Calculations on O6PtSr3Zn [#167] with r²SCAN yield an average linear CTE at 1000 K of 15.2 10⁻⁶/K.